Formula  Space group  System  Functional  Remark  Result
Br6ReTl2  C2/m  freestanding sheet, 2 layers  HSEsol  not the ground state  electron effective mass m* 0.77 m_e
As4In7N2P  Imm2  neutral P-on-In antisite defect (PIn) (site 5 of 7), 28-atom cell, from the pure elements  HSE06  doubtful: it includes the strain energy of another functional's geometry  E_form 0.65 eV
GeNi6Zn2  P-62m  -  PET-OMat-S (machine-learned potential)  without LO-TO splitting  highest Γ-point phonon frequency 277 cm-1
AsCCr3  Cmcm  (110)-oriented surface, 11.2 Å film  GGA-PBEsol  not the ground state; doubtful  net spin moment 0.34 μ_B/atom
CdPb3S4  Imm2  (100)-oriented surface, 8.1 Å film  HSE06  -  specific surface energy 0.18 J m⁻²
ordered MgSn0.5Ge1.5O3  Cm  -  r²SCAN  -  Sn–neighbour distance averaged over the 4 closest atoms 2.211 Å; Ge–neighbour distance averaged over the 4 closest atoms 2.023 Å
In3PdPt12  P4/mmm  neutral In-site vacancy (VIn) (site 1 of 2), 32-atom cell, from the pure elements  r2SCAN+SOC  doubtful: it includes the strain energy of another functional's geometry  E_form 2.82 eV
TiPdNiSn  F-43m  neutral Ni-on-Pd antisite, 32-atom cell  LDA  -  D(E) averaged from about 0.4 eV below to about 0.4 eV above EF 0.704 states/eV per atom
CoCu3Ni  I4mm  -  LDA  -  D(E) averaged from about 0.2 eV below to about 0.2 eV above EF 1.466 states/eV per atom; maximum spin magnetic moment on a single atom 0.000 Bohr magnetons
B4Co2La2Rh3  Fmmm  neutral B-on-Co antisite defect (BCo), 33-atom cell  r2SCAN+rVV10  -  D(E) averaged from about 0.4 eV below to about 0.4 eV above EF 0.356 states/eV per atom
In4Ga2As3Sb3  P1  neutral Ga-on-Sb antisite (next to 1 Ga and 3 In), 36-atom cell, from the pure elements  HSE06  doubtful: it includes the strain energy of another functional's geometry  E_form 1.63 eV
HfO2 (hafnium(IV) oxide)  Pca2_1  Hf-site Ca (CaHf), 1 in 8  r²SCAN  -  substitution energy E_sub 6.71 eV
Cu10Sn3  P6_3/m  Cu-site Au (AuCu) (site 1 of 4), 1 in 20  r²SCAN  -  substitution energy E_sub -0.10 eV
AuCuPt4  P4/mmm  (110)-oriented surface, 3.9 Å film  HSE06  -  D(E) averaged from about 0.2 eV below to about 0.2 eV above EF 0.640 states/eV per atom
KAlS2  C2  -  r2SCAN+rVV10  -  theoretical maximum gap around the Fermi energy 3.828 eV; theoretical energy separation between the highest filled and lowest empty states 3.828 eV
AlCo3Ga2Mn3Ta3  Imm2  -  r²SCAN  -  volume 12.8 Å^3/atom
avogadrite (potassium borofluoride)  -  (010)-oriented surface, 8.2 Å film  HSE06  -  average nearest-neighbor distance 1.608 Å; slab thickness between the outermost nuclei 7.719 Å; shortest nearest-neighbor distance 1.381 Å
CrCuO3SSr2  P4/nmm  (100)-oriented surface, 7.7 Å film  HSE06  -  maximum spin magnetic moment on a single atom 2.519 Bohr magnetons
ordered Cu2MgSi0.5Ge0.5Se3.5S0.5  Pm  -  LDA  -  hole conductivity effective mass (directional harmonic mean) 0.278 m_e
ordered HfPtS1.5Se2.5  -  neutral Se-site vacancy (VSe) (site 2 of 3) in a sheet, 36-atom cell, from the pure elements  LDA  doubtful: it includes the strain energy of another functional's geometry  E_form 1.27 eV
MAX-phase AlNTi2  -  Al-site Si (SiAl), 25% Si  r²SCAN  -  D(E) averaged from about 0.4 eV below to about 0.4 eV above EF 0.422 states/eV per atom
BaPt4Si4  I4/m  (100)-oriented surface, 12.7 Å film  HSE06  doubtful: it includes the strain energy of another functional's geometry  specific surface energy 1.31 J m⁻²
Mn3NaO6  C2/m  (010)-oriented surface, 8.4 Å film  GGA-PBEsol  -  electron affinity (EA) 4.45 eV
Ga2Ir  P-62m  -  SevenNet-l3i5 (machine-learned potential)  -  heat of formation -0.41 eV per atom